Computed values

Ba2MnTaO6 (110) surface (space group I4/mmm), outermost layer Ba2O2, subsurface MnTaO4, from the bulk band edges
functional: HSE06
electron affinity χ: 0.93 eV

SrRh2P2 (space group I4/mmm), (103) surface, ending in Rh over P
functional: r2SCAN
WF: 3.93 eV